DFT results

At the LDA on r2SCAN+rVV10 geometries level, a vacuum-separated Hf0.5Zr0.5O2 (101) slab containing 8 cation planes and constructed from the non-centrosymmetric orthorhombic structure (space group Pca2_1) (polarization along c, Hf and Zr on alternating planes, (1×2) surface cell of 74 Å² with 1 extra F⁻ on the positive side and 1 F on O sites on the negative side) (remark: not checked against measurements) shows a polymorph energy of the bulk from which the slab was cut, measured from the monoclinic (P21/c) bulk of 43.3 meV per cation and a vacuum level on the side the polarization points toward minus that on the opposite side of -0.52 eV. At the PBEsol on r2SCAN+rVV10 geometries level, a vacuum-separated HfO2 (101) slab containing 10 cation planes and constructed from the non-centrosymmetric orthorhombic structure (space group Pca2_1) (polar axis along c, clean surfaces) (remark: not checked against measurements) shows a polymorph energy of the bulk from which the slab was cut, measured from the monoclinic (P21/c) bulk of 60.0 meV per cation. According to HSE06 on r2SCAN+rVV10 geometries, a vacuum-separated ZrO2 (100) slab containing 4 cation planes and constructed from the non-centrosymmetric orthorhombic structure (space group Pca2_1) (polar axis along c, clean surfaces) (remark: not checked against measurements) has a polymorph energy of the bulk from which the slab was cut, measured from the monoclinic (P21/c) bulk of 62.7 meV per cation.